LDA on r2SCAN+rVV10 geometries gives a (111) slab in vacuum with 8 cation layers cleaved from bulk cubic HfO<sub>2</sub> (space group P-43m) (pristine surface, fixed symmetry) (remark: not checked against measurements) an energy of the parent bulk crystal relative to the bulk monoclinic (P21/c) phase of 127.7 meV per cation.
PBEsol on r2SCAN+rVV10 geometries predicts that a substrate-free Hf<sub>0.5</sub>Zr<sub>0.5</sub>O<sub>2</sub> film 5 cation layers thick, cut parallel to the (101) plane of the tetragonal P42/nmc crystal (indices defined for lattice constants 3.6, 3.6, 5.2 Å, hafnium and zirconium occupying alternate planes, double-sided adsorption with 4 HF per side in a 45 Å² cell) (remark: not checked against measurements) has an energy of the parent bulk crystal relative to the bulk monoclinic (P21/c) phase of 106.6 meV per cation.
r2SCAN+rVV10 predicts that a freestanding ZrO<sub>2</sub> membrane with (010) faces and 2 cation layers, derived from the antipolar orthorhombic Pbca polymorph (indices defined for lattice constants 10.1, 5.3, 5.1 Å, nothing adsorbed) (remark: not checked against measurements) has an energy of the parent bulk crystal relative to the bulk monoclinic (P21/c) phase of 21.0 meV per cation.